HSE06 on r2SCAN geometries predicts that an In atom (with a share of the trapped electrons; neighbours O at 2.13, 2.18, 2.25 and 2.30 Å; nearest metal In at 2.84 Å; 4.41 Å from the defect) at interstitial H (charge -1; as a hydroxyl; nearest metals In at 2.4 Å, In at 2.5 Å, In at 2.8 Å, In at 2.9 Å and In at 2.9 Å) in amorphous 4:1:1 indium-gallium-zinc oxide (remark: such values missed their lab check, which had only other elements; a learned potential made the glass; it may ionize in a larger cell; metals trap two of the electrons, and in HSE06 such forms are almost never as stable as charge +1; includes a lasting rearrangement of the glass) has a ¹¹⁵In quadrupolar coupling constant C_Q of 291 MHz and an EFG asymmetry parameter η of 0.60.
LAK on r2SCAN geometries gives an In atom (bonded to 5 O at 2.07 to 2.36 Å) in low-density a-InGaZnO4 (ρ = 5.24 g/cm³) (no defects, quench #5) (remark: such values missed their lab check, which had only other elements; a learned potential made the glass) a ¹¹⁵In quadrupolar coupling constant C_Q of -153 MHz.
DFT-r2SCAN predicts that an In atom (bonded to 5 O; 3.64 Å from the defect) at an O vacancy holding one H (charge +1; as H on metal; the missing O was bonded to 4 In; nearest metals In at 2.1 Å, In at 2.2 Å, In at 2.3 Å, Ga at 3.3 Å and In at 3.6 Å) in amorphous indium gallium oxide with an atomic In:Ga ratio of 1:2 (remark: such values missed their lab check, which had only other elements; a learned potential made the glass) has a ¹¹⁵In quadrupolar coupling constant C_Q of 117 MHz and an EFG asymmetry parameter η of 0.84.
HSE06 on r2SCAN geometries predicts that an In atom (bonded to 6 O; to 5 O without the defect; 3.85 Å from the defect) at interstitial H (charge -1; as H on metal; nearest metals Zn at 1.7 Å, In at 1.9 Å, In at 3.0 Å, In at 3.3 Å and Ga at 3.4 Å) in amorphous 3:1:1 indium-gallium-zinc oxide (remark: such values missed their lab check, which had only other elements; a learned potential made the glass; usually not the lowest form at this charge) has a ¹¹⁵In quadrupolar coupling constant C_Q of 242 MHz.
HSE06 on r2SCAN geometries gives an In atom (bonded to 6 O; to 7 O without the defect; 3.25 Å from the defect) at an O vacancy holding one H (charge -1; as H on metal; the missing O was bonded to 2 In and 1 Ga; nearest metals In at 2.0 Å, In at 2.0 Å, In at 3.4 Å, In at 3.4 Å and In at 3.5 Å) in amorphous indium gallium oxide with an atomic In:Ga ratio of 3:1 (remark: such values missed their lab check, which had only other elements; a learned potential made the glass; metals trap two of the electrons, and in HSE06 such forms are almost never as stable as charge +1) a ¹¹⁵In quadrupolar coupling constant C_Q of 166 MHz.
LAK on r2SCAN geometries gives an In atom (bonded to 5 O; 3.80 Å from the defect) at interstitial H (charge -1; as H on metal; nearest metals Ga at 1.8 Å, In at 2.0 Å, Zn at 2.5 Å, In at 3.1 Å and Ga at 3.2 Å) in amorphous 2:1:1 indium-gallium-zinc oxide (remark: such values missed their lab check, which had only other elements; a learned potential made the glass; usually not the lowest form at this charge) a ¹¹⁵In quadrupolar coupling constant C_Q of -250 MHz.
LAK on r2SCAN geometries gives an In atom (with a share of the trapped electrons; neighbours O at 2.10, 2.18, 2.23 and 2.26 Å; nearest metal In at 2.79 Å; 2.48 Å from the defect) at interstitial H (charge -1; as a hydroxyl; nearest metals In at 2.5 Å, Zn at 2.7 Å, Zn at 2.7 Å, Zn at 2.7 Å and Zn at 2.7 Å) in amorphous 1:1:4 indium-gallium-zinc oxide (remark: such values missed their lab check, which had only other elements; a learned potential made the glass; metals trap two of the electrons, and in HSE06 such forms are almost never as stable as charge +1; includes a lasting rearrangement of the glass) a ¹¹⁵In quadrupolar coupling constant C_Q of 172 MHz and an EFG asymmetry parameter η of 0.60.
HSE06 on r2SCAN geometries predicts that an In atom (bonded to 6 O; 3.86 Å from the defect) at an O vacancy holding one H (charge +1; as H on metal; the missing O was bonded to 1 In, 1 Ga and 2 Zn; nearest metals Zn at 1.8 Å, Zn at 2.1 Å, In at 2.5 Å, Ga at 2.9 Å and Zn at 3.4 Å) in amorphous In-Ga-Zn oxide (In:Ga:Zn = 4:2:3) (remark: such values missed their lab check, which had only other elements; a learned potential made the glass) has a ¹¹⁵In quadrupolar coupling constant C_Q of -201 MHz.
LAK on r2SCAN geometries gives an In atom (bonded to 4 O; to 5 O without the defect; 3.51 Å from the defect) at an O vacancy holding two H (charge 0; as two H on metals; the missing O was bonded to 2 In, 1 Ga and 1 Zn; nearest metals In at 1.6 Å, Ga at 1.8 Å, Zn at 2.7 Å, In at 3.3 Å and Ga at 3.8 Å) in amorphous 1:3:2 indium-gallium-zinc oxide (remark: such values missed their lab check, which had only other elements; a learned potential made the glass; the structure isn't a minimum in HSE06; includes a lasting rearrangement of the glass) a ¹¹⁵In quadrupolar coupling constant C_Q of -131 MHz.
HSE06 on r2SCAN geometries predicts that an In atom (bonded to 6 O; 2.58 Å from the defect) at an O vacancy (charge 0; the missing O was bonded to 4 In; nearest metals In at 1.7 Å, In at 1.9 Å, In at 2.1 Å, In at 2.6 Å and Zn at 3.2 Å) in amorphous In-Ga-Zn oxide (In:Ga:Zn = 5:1:3) (remark: such values missed their lab check, which had only other elements; a learned potential made the glass; it may ionize in a larger cell) has a ¹¹⁵In quadrupolar coupling constant C_Q of 168 MHz.
r2SCAN with semicore states predicts that an In atom (bonded to 6 O at 2.09 to 2.53 Å) in In2O3 in the amorphous phase (no defects, quench #1) (remark: such values missed their lab check, which had only other elements; a learned potential made the glass) has a ¹¹⁵In quadrupolar coupling constant C_Q of -283 MHz.
DFT-r2SCAN gives an In atom (bonded to 5 O; 3.75 Å from the defect) at an O vacancy (charge +2; the missing O was bonded to 1 In and 3 Zn; nearest metals Zn at 2.2 Å, In at 2.3 Å, Zn at 2.5 Å, Zn at 2.5 Å and Zn at 3.4 Å) in amorphous 3:1:2 indium-gallium-zinc oxide (remark: such values missed their lab check, which had only other elements; a learned potential made the glass) a ¹¹⁵In quadrupolar coupling constant C_Q of 233 MHz and an EFG asymmetry parameter η of 0.28.